First-principles data

[r²SCAN] thorianite (thorium oxide): density = 9.98 g/cm³, energy above competing phases = -367 meV/atom, cohesive energy = 8.07 eV/atom; vs measured: density 10 g/cm³ (face-centred cubic), cohesive energy 8.022 eV per atom (heats of formation)